Within r²SCAN, an extra Mo atom in amorphous Na2Si2O5 (charge +2, mean over cells' lowest sites) (remark: this method missed its lab check; a learned potential made the glass) is found to have a shortest Mo–X distance (X = any atom) of 2.09 Å.